Computed values

Formula; Space group; Case; Theory; Nearest-neighbor Pd-As distance (charge state +1) [angstrom]; off-center displacement of Pd (charge state +1) [angstrom]; Nearest-neighbor Pd-As distance (charge state 0) [angstrom]; off-center displacement of Pd (charge state 0) [angstrom]; Nearest-neighbor Pd-As distance (charge state -2) [angstrom]; off-center displacement of Pd (charge state -2) [angstrom]
ordered In0.25Al0.75As; P-43m; Pd_Al defect, chemically ordered alloy; DD-RSH-CAM; 2.44; 0.09; 2.44; 0.17; 2.48; 0.05